Simulation summary

Compound, Space group, Case, Theory, Result
Bi2Ti2O7 (0 0 1) surface, Ima2, -, DFT-r2SCAN, surface energy σ 0.84 J/m^2
AgBe3AlO5, R-3m, -, DFT-r2SCAN, net magnetic moment μ 0.00 Bohr magnetons per atom
aleksite (PbBi2Te2S2), R-3m, (0001) face, r2SCAN+rVV10, surface energy σ 0.15 J/m^2
ReAlSi, P4/nmm, "temperature: 300, grain: 20", "Boltzmann equation in PET-MAD, on a structure that the potential relaxed and DFT didn't", "mean lattice thermal conductivity κL at 300 K (BTE, machine learning potential) 20.14 W/m·K; largest eigenvalue of the κl tensor at 300 K (MLIP + BTE) 23.10 W/m·K; smallest principal value of the MLIP-based BTE lattice thermal conductivity tensor at 300 K 14.23 W/m·K; ratio of largest to smallest principal lattice thermal conductivity at 300 K from the phonon Boltzmann equation with a machine-learnt potential 1.62; Tr(κL)/3 of the isotope-pure crystal at 300 K from the phonon Boltzmann equation with an ML interatomic potential 20.29 W/m·K; mean ratio of phonon linewidth to phonon frequency at 300 K from the Boltzmann equation with MLIP force constants 0.77 %"
ordered GeSe0.75S0.25, P-1, -, r2SCAN+D4, modulus of rigidity 20 GPa; elastic modulus (E) 48 GPa
ScTaCN, P4/nmm, -, DFT-r2SCAN, net magnetic moment μ 0.00 Bohr magnetons per atom
HgTaSe2, P-6m2, -, r2SCAN+rVV10, formation energy from the elements -0.68 eV per atom
Ca3Y2C10, C2/m, -, DFT-r2SCAN, net magnetic moment μ 0.00 Bohr magnetons per atom
RbKAuSb (0 3 1) surface, Pmmn, -, r2SCAN+rVV10, surface energy σ 0.48 J/m^2
ThMgAsN, P4/nmm, -, DFT-HSE06, calculated direct band gap 1.76 eV
Sr7Ca4W2Re2O24, I41/a, -, DFT-r2SCAN, calculated band gap 2.15 eV
BiMg2AlTe2, P3m1, -, G₀W₀@r2SCAN (with r2SCAN's spin-orbit coupling added), calculated smallest direct gap from G0W0 with spin-orbit coupling 0.99 eV; calculated difference between the direct and fundamental band gaps (G0W0+SOC) 0.00 eV
Fe2CoIr, Fm-3m, (211) surface, DFT-r2SCAN, surface energy σ 2.62 J/m^2
Ag6GeO4(SeO4), I41/amd, -, r2SCAN+rVV10, formation energy from the elements -0.67 eV per atom
TbFe6Ge4, R-3m, (10-11) surface, DFT-r2SCAN, surface energy σ 1.41 J/m^2
KScSnS4, C2/m, -, HSEsol, calculated direct band gap 2.20 eV; density 3.06 g/cm3